First-principles data

compound & system & theory & remark & result \\
\hline
Mo_Rh at the Σ3 (111)[1-10] STGB in CsCl-type RhAl & Γ = 1/0.61 atoms/nm² & PBEsol & not checked against measurements; the fracture surfaces are metastable & Rice-Wang ΔW$_{sep}$ per solute, most favorable free-surface site on either side of the fracture (< 0 embrittling) 1.20 eV \\
aluminum substituted for tantalum at the (10-11) twin boundary in WC-structured TaN & Γ = 1/0.90 atoms/nm² & r2SCAN & not checked against measurements & Rice-Wang ΔW$_{sep}$ per solute, most favorable free-surface site on either side of the fracture (< 0 embrittling) -1.38 eV; change in work of separation per unit area (solute at its most stable site on either fracture surface) -0.24 J/m^2; E(solute at its most stable site on either fracture surface) − E(solute substituted in bulk TaN) -2.41 eV \\
Cu substituting for Al at the coincidence interface of NiAl(110) with bcc Ta(110) & areal solute density 1/0.70 nm⁻², commensurate 2:3 surface cells, θ = 0°, ε(Ta) = 0.1%, 0.1% & PBEsol & the same calculation in r2SCAN missed its lab check; an idealized interface, with no sites tried inside the Ta; the conductor would break within itself first & Rice-Wang change in work of separation per solute atom, solute on the NiAl fracture surface (negative if embrittling) 0.22 eV \\
substitutional Ru on the Si site at the Si-terminated CoSi$_2$(111)/N-terminated WC-type TaN(0001) coincidence interface & one solute per 0.86 nm² of interface, lattice-matched at 7:12 surface cells with a 10.9° twist, mismatch strain of -2.2% and -2.2% taken up by TaN & PBEsol & the same calculation in r2SCAN missed its lab check; an idealized interface, with no sites tried inside the TaN; a lower structure may exist; the clean interface may be only metastable; the conductor would break within itself first; the fracture surfaces are metastable & Rice-Wang change in work of separation per solute atom, solute on the CoSi$_2$ fracture surface (negative if embrittling) -0.26 eV \\
Al at the coincidence interface of Ru(0001) with two sheets of graphene & one solute atom per 0.82 nm², matched at 13:16 surface cells, rotated by 13.9°, graphene strained by -1% and -1% & RPBE+D4 & the same calculation in r2SCAN missed its lab check; an idealized interface, with no sites tried inside the graphene; its dispersion energy is unsure; its electronic state is unsure & change in work of separation per solute atom (Rice-Wang model, solute left on the graphene surface, negative for embrittlement) 4.41 eV \\
Ni on a Sc site at the Σ3 (112)[1-10] symmetric tilt grain boundary of L1_2-ordered Al$_3$Sc & Γ = 1/1.64 atoms/nm² & RPBE & not checked against measurements; the cut leaves faces that lie above the crystal's plain ones & Rice-Wang ΔW$_{sep}$ per solute, most favorable free-surface site on either side of the fracture (< 0 embrittling) -0.82 eV \\
substitutional Ta on the Al site at the NiAl(110)/Ru(0001) coincidence interface & areal solute density 1/0.93 nm⁻², commensurate 8:15 surface cells, θ = 30°, ε(Ru) = -0.2%, -2.2% & PBEsol & the same calculation in r2SCAN missed its lab check; an idealized interface, with no sites tried inside the Ru; the conductor would break within itself first & solute-induced change in the work of separation per solute atom in the Rice-Wang model, solute on the Ru side after fracture (negative = embrittling) 2.37 eV \\
As at the Σ3 (112)[1-10] symmetric tilt grain boundary of bcc Mo & Γ = 1/0.73 atoms/nm² & r2SCAN & only its sign was checked against measurements & Rice-Wang ΔW$_{sep}$ per solute, most favorable free-surface site on either side of the fracture (< 0 embrittling) -2.46 eV; change in work of separation per unit area (solute at its most stable site on either fracture surface) -0.54 J/m^2 \\
Ga at the Mo/β-Si$_3$N$_4$ coincidence phase boundary, (110) plane of Mo against (0001) plane of β-Si$_3$N$_4$ & one solute per 1.05 nm² of interface, lattice-matched at 15:2 surface cells with a 19.5° twist, mismatch strain of 3.6% and 1.5% taken up by Si$_3$N$_4$ & PBEsol & the same calculation in r2SCAN missed its lab check; an idealized interface, with no sites tried inside the Si3N4; the fracture surfaces are metastable; the parted face has a broken bond, near which the guest sits; includes a transfer of charge that parted faces wouldn't have & Rice-Wang change in work of separation per solute atom, solute on the Si$_3$N$_4$ fracture surface (negative if embrittling) -1.46 eV \\
Sb substituting for Si at the coincidence interface of tetragonal MoSi2(110) with Ta-terminated WC-type TaN(0001) & one solute atom per 0.71 nm², matched at 4:9 surface cells, rotated by 0.1°, TaN strained by 2.8% and 2.5% & PBEsol & the same calculation in r2SCAN missed its lab check; an idealized interface, with no sites tried inside the TaN; the conductor would break within itself first & Rice-Wang change in work of separation per solute atom, solute on the TaN fracture surface (negative if embrittling) -2.75 eV \\
yttrium at the coincidence-lattice interface between the (110) face of Mo and the (001) face of TiN & one solute per 0.84 nm² of interface, lattice-matched at 12:10 surface cells with a 26.2° twist, mismatch strain of -1.9% and -4.1% taken up by TiN & PBEsol & the same calculation in r2SCAN missed its lab check; an idealized interface, with no sites tried inside the TiN; the fracture surfaces are metastable & Rice-Wang change in work of separation per solute atom, solute on the TiN fracture surface (negative if embrittling) 1.95 eV \\
C-doped Σ5 (001) twist grain boundary in bcc W & Γ = 1/1.00 atoms/nm² & r2SCAN & only its sign was checked against measurements & Rice-Wang ΔW$_{sep}$ per solute, most favorable free-surface site on either side of the fracture (< 0 embrittling) 0.00 eV; change in work of separation per unit area (solute at its most stable site on either fracture surface) 0.00 J/m^2 \\
interstitial F at the metastable form of the coincidence interface of C54 TiSi2(001) with N-terminated wurtzite AlN(000-1) & area per solute 0.79 nm², commensurate at 4:9 surface cells, twist angle of 0.1°, in-plane strains of 2.5% and 1.9% in AlN, lattice axes labelled a < b < c & r2SCAN & this method missed its lab check; an idealized interface, with no sites tried inside the AlN; the clean interface may be only metastable; a lower, rearranged form on a fracture surface isn't counted; the conductor would break within itself first; the fracture surfaces are metastable; includes a transfer of charge that parted faces wouldn't have & Rice-Wang change in work of separation per solute atom, solute on the AlN fracture surface (negative if embrittling) 1.74 eV; change in interfacial work of separation ΔW$_{sep}$ per area, solute on the AlN side after fracture 0.35 J/m^2 \\
Mn substituting for Si at the (111) twin boundary in MnP-type NiSi & one solute atom per 1.14 nm² & r2SCAN & not checked against measurements; the cut leaves faces that lie above the crystal's plain ones & Rice-Wang ΔW$_{sep}$ per solute, most favorable free-surface site on either side of the fracture (< 0 embrittling) -0.84 eV; change in work of separation per unit area (solute at its most stable site on either fracture surface) -0.12 J/m^2; E(solute at its most stable site on either fracture surface) − E(solute substituted in bulk NiSi) -0.83 eV \\
Ni in the symmetric tilt Σ3(111)/[1-10] GB of fcc Al & Γ = 1/0.83 atoms/nm² & r2SCAN & only its sign was checked against measurements; may depend on the cell's size & Rice-Wang ΔW$_{sep}$ per solute, no solute migration to a better surface site after cleavage (< 0 embrittling) 0.29 eV; areal change in separation energy caused by the solute, with no solute rearrangement to other sites on the fracture surface 0.06 J/m^2 \\
N at the Rh/β-Si$_3$N$_4$ coincidence phase boundary, (111) plane of Rh against (0001) plane of β-Si$_3$N$_4$ & one solute per 1.56 nm² of interface, lattice-matched at 25:3 surface cells with a 30° twist, mismatch strain of 2% and 2% taken up by Si$_3$N$_4$ & PBEsol & the same calculation in r2SCAN missed its lab check; an idealized interface, with no sites tried inside the Si3N4; the fracture surfaces are metastable; includes a transfer of charge that parted faces wouldn't have & Rice-Wang change in work of separation per solute atom, solute on the Si$_3$N$_4$ fracture surface (negative if embrittling) 0.67 eV \\
Cu at the Σ3 (111)[1-10] symmetric tilt grain boundary in bcc Ta & one solute atom per 0.76 nm² & PBEsol & only its sign in r2SCAN was checked against measurements & Rice-Wang ΔW$_{sep}$ per solute, most favorable free-surface site on either side of the fracture (< 0 embrittling) -0.01 eV \\
Cl on the Al site at the coincidence interface between IrAl(110) and O-terminated α-quartz SiO$_2$(0001) & one solute per 1.27 nm² of interface, lattice-matched at 10:6 surface cells with a 0° twist, mismatch strain of 1.4% and -0.6% taken up by SiO$_2$ & PBEsol & the same calculation in r2SCAN missed its lab check; an idealized interface, with no sites tried inside the SiO2; the partner has distorted; a lower, rearranged form isn't counted; the conductor would break within itself first; the fracture surfaces are metastable; the bare oxygen-rich face may have a lower form & Rice-Wang change in work of separation per solute atom, solute on the IrAl fracture surface (negative if embrittling) -3.18 eV \\
Br at the Σ5 symmetric tilt grain boundary on the (310) plane with [001] tilt axis in fcc Cu & Γ = 1/0.81 atoms/nm² & PBEsol & only its sign in r2SCAN was checked against measurements & Rice-Wang ΔW$_{sep}$ per solute, no solute migration to a better surface site after cleavage (< 0 embrittling) -2.97 eV \\
Ag substitution for Al at the (112)[1-10] symmetric tilt GB in CuAl$_2$ (θ phase) & Γ = 1/0.83 atoms/nm² & r2SCAN & not checked against measurements; the fracture surfaces are metastable & Rice-Wang ΔW$_{sep}$ per solute, most favorable free-surface site on either side of the fracture (< 0 embrittling) -0.18 eV; change in work of separation per unit area (solute at its most stable site on either fracture surface) -0.03 J/m^2; E(solute at its most stable site on either fracture surface) − E(solute substituted in bulk CuAl$_2$) -0.74 eV \\
Cr at the coincidence-site interface formed by Mo(110) and 3C-SiC(111) with Si termination & one solute per 0.84 nm² of interface, lattice-matched at 6:5 surface cells with a 19.5° twist, mismatch strain of 2.3% and 0.2% taken up by SiC & RPBE & the same calculation in r2SCAN missed its lab check; an idealized interface, with no sites tried inside the SiC & solute-induced change in the work of separation per solute atom in the Rice-Wang model, solute on the Mo side after fracture (negative = embrittling) -0.09 eV \\
Au at the coincidence interface of Cu(111) with O-terminated α-quartz SiO2(0001) & one solute atom per 0.66 nm², matched at 4:1 surface cells, rotated by 0°, SiO2 strained by 2.8% and 2.8% & r2SCAN & this method missed its lab check; an idealized interface, with no sites tried inside the SiO2; the conductor would break within itself first; the bare oxygen-rich face may have a lower form & solute-induced change in the work of separation per solute atom in the Rice-Wang model, solute on the Cu side after fracture (negative = embrittling) -0.43 eV; change in ideal work of separation per area, solute remaining on the Cu surface -0.10 J/m^2 \\
Ag at the (21-31) twin boundary in hcp Ru & Γ = 1/0.93 atoms/nm² & PBEsol & only its sign in r2SCAN was checked against measurements & Rice-Wang ΔW$_{sep}$ per solute, most favorable free-surface site on either side of the fracture (< 0 embrittling) -1.68 eV \\